MoSnS4 (space group No. 160) / MS0 (remark: doubtful: the gap is so narrow that the bands may be inverted) / harmonic average of the effective mass of holes over crystal directions 0.901 m_e
Ag2Ba4AsP (space group No. 10) / r2SCAN (remark: doubtful: two programs disagree under PBEsol) / harmonic average of the effective mass of holes over crystal directions 1.500 m_e
Ca4MgO5 (space group No. 87) / N12 / harmonic average of the effective mass of holes over crystal directions 0.915 m_e
ZnHgBe2S4 (space group No. 156) / PBEsol / harmonic average of the effective mass of holes over crystal directions 0.525 m_e / G_VRH 34.70 GPa / Hill Young's modulus EH 90.61 GPa / C11 114.8 GPa / C12 49.69 GPa
CsFr3Br4I4 (space group No. 38) / r2SCAN / harmonic average of the effective mass of holes over crystal directions 0.779 m_e
Li2PbGeTeS2Se (space group Cm) / r2SCAN (remark: doubtful) / harmonic average of the effective mass of holes over crystal directions 0.782 m_e
Rb2AsCl5 (space group I4mm) / LDA (remark: doubtful) / harmonic average of the effective mass of holes over crystal directions 1.793 m_e
Zn3CaTe4 (space group No. 6) / WC (remark: doubtful) / harmonic average of the effective mass of holes over crystal directions 0.299 m_e
Zn6Ta3VO16 (space group Cm) / r²SCAN+D3(BJ)-ATM / harmonic average of the effective mass of holes over crystal directions 2.229 m_e / ΔH_mix relative to Zn3V2O8 (Cmce) and Zn3Ta2O8 (Cmce) -0.318 meV atom⁻¹
Cd6S3Se2Te (space group P-4m2) / PBEsol (remark: doubtful) / harmonic average of the effective mass of holes over crystal directions 0.200 m_e
AgLiAl2Se4 (space group I-4) / WC (remark: doubtful) / harmonic average of the effective mass of holes over crystal directions 1.415 m_e
CdSr2O3 (space group No. 44) / HSE06 (remark: doubtful) / harmonic average of the effective mass of holes over crystal directions 1.315 m_e
Zn2Mg3S2SeTe2 (space group No. 8) / LDA+U (remark: doubtful) / harmonic average of the effective mass of holes over crystal directions 0.623 m_e
Cd2Mg2Te3S (space group No. 6) / HSE06 / harmonic average of the effective mass of holes over crystal directions 0.344 m_e
CsSiH3 (space group P21/m) / r2SCAN / harmonic average of the effective mass of holes over crystal directions 1.093 m_e / G_VRH 5.54 GPa / Hill Young's modulus EH 14.15 GPa / ν_VRH 0.278 / longitudinal sound speed in the polycrystalline material 2.649 km s⁻¹
CaLiBN2 (space group No. 119) / LDA (remark: doubtful) / harmonic average of the effective mass of holes over crystal directions 3.294 m_e
ZnCd2MgO4 (space group No. 160) / r2SCAN / harmonic average of the effective mass of holes over crystal directions 0.661 m_e
AuNa4Br2Cl (space group No. 10) / optB88-vdW / harmonic average of the effective mass of holes over crystal directions 0.804 m_e
Cd3PbTe4 (space group No. 8) / LDA / harmonic average of the effective mass of holes over crystal directions 0.454 m_e
GaCuSTe (space group No. 24) / LDA (remark: doubtful: the gap is so narrow that the bands may be inverted) / harmonic average of the effective mass of holes over crystal directions 0.129 m_e
ZnHgCd2Se4 (space group No. 8) / WC (remark: doubtful: the gap is so narrow that the bands may be inverted) / harmonic average of the effective mass of holes over crystal directions 0.075 m_e
ZnGa2Se3Te (space group P1) / PBEsol / harmonic average of the effective mass of holes over crystal directions 0.231 m_e / G_VRH 24.32 GPa / Hill Young's modulus EH 60.75 GPa / ω_max(Γ) of the simulation cell 243.4 cm^-1 / ν_VRH 0.249 / longitudinal sound speed in the polycrystalline material 3.676 km s⁻¹
InAl4SbP4 (space group Cm) / HSE06 / harmonic average of the effective mass of holes over crystal directions 0.341 m_e / G_VRH 43.29 GPa / Hill Young's modulus EH 109.5 GPa / ω_max(Γ) of the simulation cell 443.5 cm^-1 / ΔH_mix relative to InAl4Sb5 (Cm) and InAl4P5 (Cm) 38.07 meV atom⁻¹ / ν_VRH 0.265
Mg2CdZnSe2S2 (space group C2) / r2SCAN / harmonic average of the effective mass of holes over crystal directions 0.484 m_e / ω_max(Γ) of the simulation cell 342.4 cm^-1 / ΔH_mix relative to Mg2CdZnSe4 (I-42m) and Mg2CdZnS4 (I-42m) 3.851 meV atom⁻¹
K2Cs2OIBr (space group No. 107) / r²SCAN+D3(BJ)-ATM (remark: doubtful) / harmonic average of the effective mass of holes over crystal directions 2.219 m_e
Al5P2AsBi2 (space group No. 5) / LDA / harmonic average of the effective mass of holes over crystal directions 0.249 m_e
SrCaMgAs2 (space group Cmc21) / HISS / harmonic average of the effective mass of holes over crystal directions 0.371 m_e
B5As2Sb3 (space group No. 44) / LDA / harmonic average of the effective mass of holes over crystal directions 0.245 m_e
Te3SeO8 (space group No. 5) / MS-B86bl / harmonic average of the effective mass of holes over crystal directions 4.068 m_e
CsFr3Br4F4 (space group No. 38) / r2SCAN (remark: doubtful) / harmonic average of the effective mass of holes over crystal directions 3.269 m_e
Pt2Sn2S6TeSe (space group No. 8) / LDA / harmonic average of the effective mass of holes over crystal directions 0.710 m_e
CsIrTe2 (space group R-3m) / r2SCAN / harmonic average of the effective mass of holes over crystal directions 0.861 m_e